Calculated properties

an additional H atom in a-Cu60Zr40 (in one cell, at the highest saddle of the easiest endless path, with nearby atoms Cu 1.70, Zr 2.01, Zr 2.06 Å away, without zero-point energy) was studied in PBEsol on rescaled r2SCAN geometries (remark: the same calculation in r2SCAN missed its lab check on diffusion barriers; for H in metallic glasses such barriers are mostly above the measured ones; a learned potential made the glass), where its activation energy for permeation per atom relative to H2 gas equals -0.24 eV and its diffusion energy barrier equals 0.70 eV.